Experimentally, bulk SnSe (Pnma) has a smallest direct gap of 1.3 eV (bulk). With HSE06@PBE, we obtain for a sheet of orthorhombic SnSe [Pnma, No. 62] (3 ML) a computed direct gap Eg,dir of 1.361 eV.

With DFT (PBE), we obtain for orthorhombic CaZrO₃(100) (5.8 Å thick film) a computed direct gap Eg,dir of 3.525 eV.

When bulk C (diamond, Fd-3m) is measured, the smallest direct gap is 7.4 eV (298 K). Calculations on C(101̄1) [R3̄, No. 148] (film thickness: 7.1 Å, termination: H) with r2SCAN+D3(BJ)-ATM yield a computed direct gap Eg,dir of 4.681 eV.

Calculations on the (11-20) surface of HfSiC2 [P3m1] (5.0 Å film) with DFT-LDA yield a computed direct gap Eg,dir of 0.598 eV.

Experiment gives bulk ZnGeN2 (Pna21) a band gap of 3.4 eV (direct). With LDA+U, we obtain for the (11-20) surface of ZnGeN2 [R3m] (6.4 Å film) a computed direct gap Eg,dir of 0.833 eV.

Experimentally, bulk Bi2Te3 (R-3m) has a smallest direct gap of 0.18 eV. Calculations on a sheet of Bi₂Te₃ [R3̄m, No. 166] (2 ML) with HSE06@PBE yield a computed direct gap Eg,dir of 0.861 eV.

When bulk Sb2Se3 (Pnma) is measured, the smallest direct gap is 1.22 eV. With r2SCAN+D3(BJ), we obtain for a sheet of Sb2Se3 [Pnma] (2 layers) a computed direct gap Eg,dir of 1.108 eV.

With PBE+D3(BJ), we obtain for BiSbSTe₂ [R3m, No. 160] a computed direct gap Eg,dir of 0.413 eV.